First-principles data

| Formula | Symmetry | Functional | Lowest optical phonon at the zone centre (negative if imaginary) [cm⁻¹] |
|---|---|---|---|
| V$_{4}$Rh | C2/m, no. 12 | SevenNet-l3i5 (machine-learned potential) | 64.75 |